DFT results

DFT (LDA) predicts that PtCoY2 (#123) has a computed band-gap energy of 0.00 eV.
r2SCAN+rVV10 predicts that BiSn2Ag6Co3 (#156) (remark: doubtful) has a net magnetic moment μ of 0.31 Bohr magnetons per atom.
In the lab, Ag2SiS3 (monoclinic, P21/c) shows a density of 4.3988 g/cm³ (calculated from X-ray cell). DFT-HSE06 gives Ag2SiS3 (#9) a length of lattice vector a of 6.677 Å, a b-axis length of 12.35 Å, a unit-cell parameter c of 6.437 Å, a ρ of 4.386 g/cm3, a mean nearest-neighbour (NN) spacing of 2.245 Å and a lattice angle β of the conventional cell of 104.1 deg.
rSCAN predicts that Al3OsHf2 (#194) has an atomic volume of 16.6 Å3/atom.
DFT (LDA) gives In2RuZr6 (#189) a density of states N(E) averaged over approximately E_F ± 0.2 eV of 1.086 states/eV per atom.
MS2 predicts that γ-molybdenum monocarbide has an atomic volume of 10.2 Å3/atom.
DFT-r2SCAN predicts that Al2SbP (I-42d) (at 0.5 GPa) has a threshold energy for strong absorption (10 per micrometer) of 2.663 eV, a reflectance (589 nm) of 30.51 %, a refractive index at a wavelength of 589 nm of 3.457, an extinction coefficient k at 589 nm of 0.185, a refractive index at a wavelength of 193 nm of 1.292 and an extinction coefficient k at 193 nm of 2.534.
DFT-r2SCAN predicts that CrTa11 (#65) (+2.4% (001) biaxial strain) has a density of states N(E) averaged over approximately E_F ± 0.4 eV of 1.226 states/eV per atom, a strain energy of 13.66 meV/atom and an average in-plane stress (tensile positive) of 5.370 GPa.
SCAN+rVV10 gives B6As5Sb (#8) (+2% (001) biaxial strain) an effective mass of electrons of 0.29 m₀.
DFT-PBEsol gives Sn2BiScPb2O9 (#65) a median energy of optical transitions of 5.311 eV.
In the lab, Bi2Se3 (R-3m) shows a formation enthalpy of -140.2 kJ/mol. DFT-PBEsol predicts that bismuth selenide (#166) has a ΔH_f of 0.01 eV atom⁻¹.
DFT-PBEsol gives CsAs4N3O6 (#191) (shear strain of +1.8% between the [1-100] and [11-20] directions) a strain energy of 0.651 meV/atom and a shear stress component of 0.659 GPa.